Simulation summary

[PET-OMAD-S (machine-learned potential)] Cd2 Pb6 S1 Se6 Te1 (space group I4mm, No. 107) (remark: doubtful: the cell and its end members may not have kept one structure): enthalpy of mixing ΔH_mix from the P4mm end members Pb₃CdSSe₃ and Pb₃CdTeSe₃ = 4.937 meV/atom